Crystal, Space group, System, Method, Result
tetragonal YCoFeSi2 (yttrium cobalt iron silicide), I-4m2, -, PET-OMat-S (machine-learned potential), shear modulus (Hill average) 94.70 GPa; Young's modulus (Hill average) 233.5 GPa; elastic constant C11 270.8 GPa; elastic constant C12 91.86 GPa; elastic constant C13 88.04 GPa; elastic constant C33 236.8 GPa
Mg2LiY, P4/mmm, 1 + 1 superlattice, MACE-MPA-0 (machine-learned potential), shear modulus (Hill average) 18.21 GPa; Young's modulus (Hill average) 45.92 GPa; Poisson's ratio (Hill average) 0.261; longitudinal speed of sound in a polycrystal 4.776 km/s; transverse speed of sound in a polycrystal 2.717 km/s; elastic Debye temperature 310.4 K
orthorhombic GeS4Sn, P222_1, 2/2 superlattice, r2SCAN, shear modulus (Hill average) 12.15 GPa; Young's modulus (Hill average) 30.22 GPa; Poisson's ratio (Hill average) 0.244; longitudinal speed of sound in a polycrystal 3.269 km/s; transverse speed of sound in a polycrystal 1.902 km/s; elastic Debye temperature 211.1 K
rhombohedral AgInSSe, R3m, 1/1 superlattice, WC, shear modulus (Hill average) 25.29 GPa; Young's modulus (Hill average) 68.51 GPa; highest zone-centre vibration of the computed cell 224.8 cm⁻¹; Poisson's ratio (Hill average) 0.354; longitudinal speed of sound in a polycrystal 4.105 km/s; transverse speed of sound in a polycrystal 1.949 km/s
Pb2SeS, R-3m, 2 + 2 superlattice, PBEsol, shear modulus (Hill average) 31.61 GPa; Young's modulus (Hill average) 80.01 GPa; Poisson's ratio (Hill average) 0.266; longitudinal speed of sound in a polycrystal 3.498 km/s; transverse speed of sound in a polycrystal 1.976 km/s; elastic Debye temperature 218.3 K
orthorhombic GeMg2SiY, Cmmm, 1/1 superlattice, PET-OMat-S (machine-learned potential), shear modulus (Hill average) 26.64 GPa; Young's modulus (Hill average) 70.07 GPa; Poisson's ratio (Hill average) 0.315; longitudinal speed of sound in a polycrystal 5.086 km/s; transverse speed of sound in a polycrystal 2.644 km/s; elastic Debye temperature 320.5 K
rhombohedral Ti-Co-Ir compound Ti2Co3Ir3, R-3m, 1/1 superlattice, SevenNet-l3i5 (machine-learned potential), shear modulus (Hill average) 78.83 GPa; Young's modulus (Hill average) 212.3 GPa; Poisson's ratio (Hill average) 0.347; longitudinal speed of sound in a polycrystal 5.049 km/s; transverse speed of sound in a polycrystal 2.445 km/s; elastic Debye temperature 344.7 K
SrLi2O2, I41/amd, -, rigid-ion Morse (force field), shear modulus (Hill average) 27.32 GPa; Young's modulus (Hill average) 71.26 GPa; elastic constant C11 102.0 GPa; elastic constant C12 13.17 GPa; elastic constant C13 43.30 GPa; elastic constant C33 182.1 GPa
MoIrCo2, Amm2, -, MACE-MPA-0 (machine-learned potential), shear modulus (Hill average) 135.7 GPa; Young's modulus (Hill average) 347.4 GPa; highest zone-centre vibration of the computed cell 218.5 cm⁻¹; Poisson's ratio (Hill average) 0.280; longitudinal speed of sound in a polycrystal 5.802 km/s; transverse speed of sound in a polycrystal 3.205 km/s
tetragonal Mo-W compound MoW, P4/mmm, 3/3 superlattice, PET-OMAD-S (machine-learned potential), shear modulus (Hill average) 106.1 GPa; Young's modulus (Hill average) 282.4 GPa; Poisson's ratio (Hill average) 0.330; longitudinal speed of sound in a polycrystal 5.292 km/s; transverse speed of sound in a polycrystal 2.663 km/s; elastic Debye temperature 356.4 K
orthorhombic Y-Cu-Ni-In compound YCu2Ni2In, Imm2, 1/1 superlattice, PET-OMat-S (machine-learned potential), shear modulus (Hill average) 45.69 GPa; Young's modulus (Hill average) 120.7 GPa; highest zone-centre vibration of the computed cell 275.5 cm⁻¹; Poisson's ratio (Hill average) 0.322; longitudinal speed of sound in a polycrystal 4.601 km/s; transverse speed of sound in a polycrystal 2.360 km/s
orthorhombic GeN2SnTi6, Amm2, 1/1 superlattice, SevenNet-0 (machine-learned potential), shear modulus (Hill average) 51.14 GPa; Young's modulus (Hill average) 137.3 GPa; highest zone-centre vibration of the computed cell 490.5 cm⁻¹; Poisson's ratio (Hill average) 0.342; longitudinal speed of sound in a polycrystal 6.055 km/s; transverse speed of sound in a polycrystal 2.966 km/s
monoclinic BaCaIn2Sb4Sr, Cm, 1/1 superlattice, MACE-MPA-0 (machine-learned potential), shear modulus (Hill average) 11.62 GPa; Young's modulus (Hill average) 30.60 GPa; highest zone-centre vibration of the computed cell 168.2 cm⁻¹; Poisson's ratio (Hill average) 0.316; longitudinal speed of sound in a polycrystal 2.843 km/s; transverse speed of sound in a polycrystal 1.473 km/s
triclinic Cd3Hg3S4Se2, P1, 1/1 superlattice, PBEsol, shear modulus (Hill average) 15.65 GPa; Young's modulus (Hill average) 43.06 GPa; highest zone-centre vibration of the computed cell 283.0 cm⁻¹; Poisson's ratio (Hill average) 0.375; longitudinal speed of sound in a polycrystal 3.486 km/s; transverse speed of sound in a polycrystal 1.557 km/s
Ca4AgAuN2, Amm2, 1 + 1 superlattice, PET-OMAD-S (machine-learned potential), shear modulus (Hill average) 33.16 GPa; Young's modulus (Hill average) 83.13 GPa; highest zone-centre vibration of the computed cell 460.8 cm⁻¹; Poisson's ratio (Hill average) 0.254; longitudinal speed of sound in a polycrystal 4.354 km/s; transverse speed of sound in a polycrystal 2.502 km/s
CoPdPt6Si4, Pm, -, PET-OMat-S (machine-learned potential), shear modulus (Hill average) 32.85 GPa; Young's modulus (Hill average) 92.71 GPa; highest zone-centre vibration of the computed cell 449.3 cm⁻¹; Poisson's ratio (Hill average) 0.411; longitudinal speed of sound in a polycrystal 3.974 km/s; transverse speed of sound in a polycrystal 1.544 km/s